rhombohedral InBAl$_3$N$_5$ (space group No. 160) / MN15-L / m$_e$*: 0.34 m_e
monoclinic ordered Cs$_{0.5}$Rb$_{2.5}$CO$_3$F (space group No. 6) / HISS+SOC / m$_e$*: 0.58 m_e
monoclinic CaAu$_2$SiSTe$_3$ (space group No. 8) / r2SCAN / m$_e$*: 0.14 m_e
hexagonal SnHgSe$_2$ (space group No. 186) / r2SCAN+rVV10 (remark: doubtful: the gap is so narrow that the bands may be inverted) / m$_e$*: 0.22 m_e
rhombohedral SrVF$_6$ (space group No. 166) / r2SCAN (remark: doubtful) / m$_e$*: 7.88 m_e
Cs2SeSO5 (space group P1) / PBEsol (remark: doubtful) / m$_e$*: 3.39 m_e
Ca2HgP2 (space group I4/mmm) / BLYP / m$_e$*: 0.61 m_e
PdSiS3 (space group C2/m) / rVV10 / m$_e$*: 0.49 m_e
triclinic ordered Al$_{0.5}$InGa$_{0.5}$SSe$_2$ (space group No. 1) / TASK / m$_e$*: 0.29 m_e
PbMg3SeTe3 (space group P3m1) / GLLB-SC / m$_e$*: 0.81 m_e
tetragonal Ba$_3$BN$_3$ (space group No. 123) / HSE06 / m$_e$*: 0.44 m_e
BaAg2SnS2Te2 (space group C2) / PBEsol / m$_e$*: 0.80 m_e
orthorhombic CdY$_2$O$_4$ (space group No. 63) / r2SCAN+D3(BJ) / m$_e$*: 0.41 m_e
monoclinic Mg$_3$Zn$_3$S$_2$Se$_4$ (space group No. 8) / vdW-DF2 / m$_e$*: 0.15 m_e
rhombohedral Te$_2$As$_2$S (space group No. 166) / LDA (VWN) / m$_e$*: 0.08 m_e
CsRbP2F8 (space group C2) / r2SCAN / m$_e$*: 1.39 m_e
trigonal CsRbLiInH$_6$ (space group No. 156) / PBEsol / m$_e$*: 0.44 m_e
rhombohedral Sc$_2$ZnO$_4$ (space group No. 160) / r2SCAN / m$_e$*: 0.80 m_e
Sc2GaAlN4 (space group P4mm) / HLE17 (remark: doubtful) / m$_e$*: 0.33 m_e
rhombohedral Sb$_2$S$_2$Se (space group No. 166) / r2SCAN+D3(BJ) / m$_e$*: 0.20 m_e
orthorhombic ordered HfSn$_{0.5}$Ge$_{0.5}$O$_4$ (space group No. 65) / LDA / m$_e$*: 0.33 m_e
As4O2SeS3 (space group P1) / r2SCAN+D3(BJ) / m$_e$*: 0.34 m_e
Na2ZnSnSe3S (space group Cm) / TASK / m$_e$*: 0.36 m_e
monoclinic ordered Cd$_{0.5}$Zn$_{0.5}$Sn$_{0.5}$Ge$_{0.5}$S$_2$ (space group No. 6) / PBEsol / m$_e$*: 0.46 m_e